With LDA, we obtain for HfBaSb2O8 (P-3m1) (remark: doubtful: it includes the strain energy of another functional's geometry) a formation energy of -2.31 eV/atom.
Calculations on Cd2In3MnS8 (R-3m) with SevenNet-l3i5 (machine-learned potential) yield a formation energy of -0.59 eV/atom.
Calculations on chalcopyrite CdSiAs2 (I-42d) with vdW-DF-cx yield a formation energy of -0.08 eV/atom. As measured, CdSiAs2 (I-42d) has a formation enthalpy of -74.5 kJ/mol.
With LDA, we obtain for TaSn2LaO6 (Fm-3m) a formation energy of -2.30 eV/atom.